## MgZnTe2 [Pmc2_1], under biaxial strain of -2.4% in the (100) plane
PBEsol results
volume per atom: 30 Å³/atom

## NiBiSe [Pmn2_1]
HSE06 results
volume per atom: 20 Å³/atom

## BaPt2Li4 [I4/mmm]
r2SCAN results
volume per atom: 18 Å³/atom

## Ba2CuAgCd2S5 [Cm], +0.75% biaxial strain in the (001) plane
MACE-MPA-0+D3(BJ) (machine-learned potential) results
volume per atom: 23 Å³/atom